Calculated properties

We ran r2SCAN on lithium barium phosphate (P6_3) and found that its m_h (∥ ab) is 24 m_0 and its effective mass of holes in the c direction is 3.0 m_0.

When Zr2TiSnO8 (P2) is calculated with r2SCAN, the effective mass of holes in a direction inclined at 18° to [101] is 2.4 m_0, the m*_h,b is 3.3 m_0 and the effective mass of holes in a direction inclined at 14° to [10−1] is 5.0 m_0.